According to r2SCAN with HSE06 band edges, Ti deposited on InGaAs2(001) (remark: this method failed a lab check: a barrier's change between two contacts on one III–V crystal; this method failed a lab check: a barrier's change between two nitrides or other such compounds on Si or Ge) has an electron Schottky barrier of -0.191 eV and a hole Schottky barrier of 0.710 eV.

At the r2SCAN+rVV10 with HSE06 band edges level, CsICl2(10-11) on top of CuInSe2(101), fit 2 shows a VBO (CsICl2 − CuInSe2) of -0.815 eV and a CBO (CsICl2 − CuInSe2) of 1.65 eV.